r2SCAN predicts that CdTe [F-43m] (in biaxial tension in (100), equal strains in the plane, free along its normal) (remark: not checked against measurements; in r2SCAN an instability sets in before the peak) has a ratio of the ideal strength to the biaxial modulus of 0.195.

ωB97M-V//ωB97X-D3(BJ) gives the gas-phase SiCl₃CH₃ + Al(CH₃)₃ ligand-exchange product complex before dissociation into SiCl₂(CH₃)₂ and Al(CH₃)₂Cl (S = 0) (remark: not checked against measurements) an enthalpy at 298 K relative to the separated reactants of -130.8 kJ/mol.

LDA gives lanthanum- and potassium-codoped perovskite BaZrO₃, 1 La and 1 K for Ba per 8 formula units (lowest-energy config. found, stress = 0, SG P-4m2, pseudocubic a ≤ b ≤ c) (remark: the same calculation in r2SCAN+rVV10 missed its lab check) a soft-mode frequency along a of 121 cm-1, a soft-mode frequency along b of 121 cm-1, a soft-mode frequency along c of 65 cm-1, a soft-mode share of the ionic permittivity along a of 0.23, a soft-mode share of the ionic permittivity along b of 0.23 and a soft-mode share of the ionic permittivity along c of 0.13.

r2SCAN on r2SCAN+rVV10 geometries predicts that an F atom (bonded to Al of the surface; one of 2 alike) of reacted XeF2 (split into Xe (with no bond to the surface) and 2 × F (on Al)) on clean (111) surface of aluminum (adsorbed at an areal density of 0.91/nm²) (remark: other products may be lower) has a Bader charge of F (ground state) of -0.89 e, a Bader charge of F (with the core hole, counting its charge) of -0.08 e and an adsorbate's gain of Bader electrons with the core hole (which overstates the charge transfer) of 0.22.